First-principles data

Task: estimate the r²SCAN result for a dilute Rh impurity in Co3Ga2Ge [Cmmm, #65] (remark: it replaces Co; with a chemical potential of -0.14 eV for the replaced atom).
Answer: ΔH_sol (elemental solute reference) -0.96 eV

Q: What does HSE give for Si on N's site in spinel Sn3N4 [Fd-3m] (remark: further charges may be stable)?
A: The (+3/+2) level relative to the valence band maximum is 1.57 eV, the (+3/+2) level's depth below the conduction band minimum is 0.07 eV, the (+2/+1) level relative to the valence band maximum is 1.60 eV, the (+2/+1) level's depth below the conduction band minimum is 0.03 eV, the (+1/0) level relative to the valence band maximum is 1.64 eV and the donor ionization energy (+1/0) is 0.00 eV.

Task: estimate the r²SCAN result for Ni and V on each other's sites in VNiP [Pnma] (charge: 0).
Answer: total energy change on exchanging the positions of two nearby atoms 1.28 eV

Task: estimate the r²SCAN result for a randomly mixed alloy of (Cr0.75Fe0.25)2B [I4/mcm, #140].
Answer: mean absolute spin magnetic moment within Cr atomic spheres 0.28 μB and mean absolute spin magnetic moment within Fe atomic spheres 2.15 μB

Q: What does r²SCAN give for a (010)-oriented surface of Mg2Cu [Fddd, #70] (Mg-terminated, with Mg2Cu2 beneath)?
A: The isotropic part of the surface stress tensor (positive for tension) is 0.7 N/m.

Q: What does HSE give for a H interstitial defect in InSb?
A: The (+1/0) level relative to the valence band maximum is 0.36 eV and the donor ionization energy (+1/0) is 0.00 eV.

Task: estimate the HSE result for interstitial O in PdGeO4 [C2/m].
Answer: (+1/0) level relative to the valence band maximum 0.99 eV and donor ionization energy (+1/0) 2.12 eV

Q: What does r²SCAN give for a random alloy of Al0.25Y0.75B2 [P6/mmm]?
A: The E_mix is 32.3 meV/atom, the solid-solution interaction parameter W is 0.517 eV per shared site, the crystallographic density Dx is 4.55 g/cm^3 and the relative volume of mixing ΔV_mix/V_Vegard is 3.8 %.

Q: What does HSE give for a (011)-oriented surface of BiNbO4 [P-1, #2] (O-terminated, with O, O and Nb beneath, from the bulk band edges)?
A: The E_vac − E_CBM is 4.6 eV.

Q: What does r²SCAN with HSE06 band edges give for W replacing Nb in NbSbO4 [Pna21, #33] (remark: further charges may be stable)?
A: The full width at half maximum of the emission band at room temperature for hole capture at charge 0 is 0.54 eV.

Q: What does RPA+ on r²SCAN's orbitals give for P_i diffusion in Ga2O3 (β-phase, q=+3) (remark: this method missed its lab check)?
A: The [0 1 0] migration barrier is 1.90 eV.

Task: estimate the r²SCAN result for a (021)-oriented surface of ordered Mg0.125Zn0.875O [Cm, #8] (MgZn3O4-terminated, with Zn4O4 beneath and, on the other side, Zn4O4-terminated, with MgZn3O4 beneath).
Answer: mean E_surf 1.16 J/m^2, occupied surface-state energy relative to the VBM 0.30 eV and isotropic part of the mean tensile surface stress -1.3 N/m

Q: What does r²SCAN with HSE06 band edges give for an Y vacancy in YMgInS4 [Imma, #74] (remark: further charges may be stable)?
A: The (+3/+1) level relative to the valence band maximum is 0.36 eV, the (+3/+1) level's depth below the conduction band minimum is 1.35 eV, the (+1/-1) level relative to the valence band maximum is 1.09 eV and the (+1/-1) level's depth below the conduction band minimum is 0.63 eV.

Q: What does r²SCAN give for a randomly mixed alloy of Sc0.5V0.5N [Fm-3m, #225]?
A: The mean absolute spin magnetic moment within V atomic spheres is 1.15 μB.

Q: What does HSE give for a (001)-oriented surface of Cu2MgSiTe3S [Cm, #8] (terminated by half a plane of Cu, with 2 Te beneath, from the bulk band edges)?
A: The E_vac − E_CBM is 3.3 eV.

Q: What does r²SCAN+rVV10 with HSE06 band edges give for a Br vacancy in NaLi2CuBr4 [I-42m, #121] (μi fixed by the host's decomposition phases) (remark: further charges may be stable)?
A: The formation energy in the +1 charge state with the Fermi level at the valence band maximum is 0.53 eV, the formation energy in the 0 charge state with the Fermi level at the valence band maximum is 3.28 eV and the formation energy in the -1 charge state with the Fermi level at the valence band maximum is 5.84 eV.

Q: What does r²SCAN+rVV10 give for Y3SeBr4Cl3 [P3m1, #156]?
A: The area-normalized exfoliation energy is 10.3 meV Å⁻², the energy cost per atom of exfoliating a layer is 53 meV/atom, the interlayer binding energy for an energetically more favourable stacking is 10.5 meV Å⁻² and the electrostatic potential step across the monolayer is 0.34 eV.

Task: estimate the r²SCAN with HSE06 band edges result for Sb replacing W in WO3 [P-421m, #113] (remark: The perfect crystal gains by a distortion that a defect or a carrier set off in another calculation, so it is probably unstable at 0 K, and these numbers are for the undistorted form).
Answer: luminescence band width at room temperature for capture of an electron by the defect with charge 0 0.65 eV

Q: What does HSE give for a (010)-oriented surface of Ag2HgGeTe3S [Cm, #8] (Te-terminated, with Ag beneath, from the bulk band edges)?
A: The ionization potential is 5.8 eV.

Q: What does r²SCAN+rVV10 give for a (110)-oriented surface of La2Bi [I4/mmm, #139] (La-terminated, with LaBi beneath)?
A: The work function is 2.9 eV.

Q: What does r²SCAN+rVV10 give for a (151)-oriented surface of Ba4In2O7 [Cmcm, #63] (terminated by half a plane of Ba, with InO2 beneath, from the bulk band edges)?
A: The ionization potential is 3.1 eV.

Q: What does r²SCAN with HSE06 band edges give for a S vacancy in MgS [F-43m, #216]?
A: The no. of unpaired electrons for defect charge +2 is 0.00, the no. of unpaired electrons for defect charge +1 is 1 and the no. of unpaired electrons for defect charge 0 is 0.00.

Q: What does DD-RSH-CAM give for Br replacing Se in RbAuSe [Cmcm, #63]?
A: The (+1/-1) level relative to the valence band maximum is 1.94 eV and the (+1/-1) level's depth below the conduction band minimum is 1.54 eV.

Task: estimate the r²SCAN result for a (0001)-oriented surface of PuNi3-type YIr3 (Ir-terminated, with Y beneath).
Answer: work function 3.5 eV